Y4Ni2Zn5 (P2/m) by DFT (r2SCAN) → color coordinate L* 82, CIELAB a* (+ red, − green) -1, CIE 1976 b* coordinate 10, C* (CIELAB color) 10
LiTl2PuF6 (Pmmn) by r²SCAN+U → magnetic moment on the plutonium atom 4.33 μB
RbKPuBr6 (P-31c) by r²SCAN+rVV10 → unsigned on-site spin magnetic moment (Pu, w/ SOC) 3.81 μB, total m_s (with SOC) 3.86 μB per formula unit
BaPtCuGa5 (Imm2) by DFT (r2SCAN) → n(Ga 4s) per atom summed over filled states 1.2, occupied Ga 4s band center relative to the Fermi level -6.34 eV, n(Ga 4p) per atom summed over filled states 2.2, occupied Ga 4p band center relative to the Fermi level -3.63 eV